Computed values

ZrCu₅ [P6/mmm, no. 191] | r²SCAN | permittivity at 633 nm (ε1) -7.5 | permittivity at 633 nm (ε2) 20
Fe₅Ga₂Al [I4/mmm, no. 139] | r²SCAN | permittivity at 633 nm (ε1) 1.1 | permittivity at 633 nm (ε2) 15